Simulation summary

bare ruthenium(0001), reaction RuCpEt(CO)2 → C9H9O2Ru* + H* (by C-H scission; RuCpEt(CO)2 = dicarbonyl(cyclopentadienyl)(ethyl)ruthenium) at a full inhibitor layer of bis(dimethylamino)dimethylsilane (bound by SiMe2(NMe2)2 → SiC6H17N2* + ½ H2; 1.9 per nm²), 1.57 nm² surface unit cell by r2SCAN+rVV10 (remark: not checked against measurements; the inhibitors move aside, over an unknown barrier) -> ΔE_rxn (separated reactants → adsorbed products) -0.46 eV
conversion of adsorbed MoF5 and adsorbed silicon into adsorbed MoF4 and adsorbed SiF on Mo(110) by RPBE//rev-vdW-DF2 (remark: this method puts whole depositions too far uphill) -> energy change of the surface reaction, each species adsorbed on its own -0.89 eV
dried amorphous SiO2, with strained, exposed Si and 1.4 free OH per nm², reaction aniline → NHPh* + H* (by N-H scission, opening one of the surface's Si-O bonds), 1.45 nm² cell by rev-vdW-DF2//r2SCAN+rVV10 (remark: not checked against measurements; one patch of a glass that a learned potential made; the slab has a lower form) -> ΔE_rxn (separated reactants → adsorbed products) -1.82 eV
the reaction Rh(cyclo[CH2CH2CHCHCH2CHCHCH])* → Rh* + cyclo[CH2CH2CHCHCH2CHCHCH]* on Rh(211) by rev-vdW-DF2 (remark: this method puts whole depositions too far uphill) -> energy change of the surface reaction, each species adsorbed on its own 0.02 eV
bare cobalt(0001), reaction BuPO3H2 → O2P(OH)Bu* + H* (by O-H scission; BuPO3H2 = butylphosphonic acid), 1.47 nm² surface unit cell by rev-vdW-DF2//r2SCAN+rVV10 (remark: not checked against measurements) -> annealed-surface reaction energy, separated reactants to adsorbed products -1.96 eV
Si(100)-(2×1), with one Cl on each dimer atom, reaction Cl* + PH3 → PH2* + HCl, 1.18 nm² cell by HSE06-D3(BJ)//r2SCAN+rVV10 (remark: not checked against measurements; the gaseous product is hardly bound there) -> ΔE_rxn (separated reactants → adsorbed products) 0.58 eV
(0001) surface of fluorinated α-Al2O3, 15.3 F atoms/nm², ligand transfer F* + AlCl(CH3)2 → CH3* + AlFCl(CH3), which hands CH3 to a top Al atom (originally bonded to 3 O and 3 F), surface unit cell of 1.37 nm² by ωB97M-V//r2SCAN+rVV10 (remark: not checked against measurements; a surface atom is also pulled from its site; the product has a lower form) -> reaction energy at infinite separation of both reactants and products 2.21 eV, E_des(product) 1.74 eV
the reaction SiH(CH3)3* → Si(CH3)3* + H* on Ir(111) by rev-vdW-DF2 (remark: not checked against measurements) -> energy change of the surface reaction, each species adsorbed on its own -1.47 eV